Mo(111) with adsorbed CHCC / rev-vdW-DF2 / shortest bond from adsorbate C to surface Mo 2.13 Å / C-C bond length within the adsorbate 1.39 Å / C-H bond length within the adsorbate 1.09 Å